First-principles data

A Hf-on-Nb substitution (HfNb) in MoNb (space group Pm-3m) (doped with 6.25% hafnium) was studied in vdW-DF-C09, where its DOS within ~0.4 eV of E_F equals 0.745 states/eV per atom.
As2In6P4SbSn (space group C2) (middle dopant–dopant configuration) was studied in CHGNet 0.3.0 (machine-learned potential) (remark: doubtful: the cell, or its vacuum, may be too small for this result), where its pair interaction energy E_int (negative values indicate attraction) equals -0.028 eV.
A (100) slab of Ag2Al4Ni (space group I4mm) (slab thickness = 7.1 Å) was studied in HSEsol (remark: doubtful: the cells may differ in a second way, such as a distortion that only some of them made, so their differences needn't come from the stated change), where its DOS within ~0.2 eV of E_F equals 0.329 states/eV per atom.
Within HISS, a (001) slab of AgAl (space group Fd-3m) (slab thickness = 6.0 Å) (remark: doubtful) is found to have a DOS within ~0.2 eV of E_F of 0.277 states/eV per atom.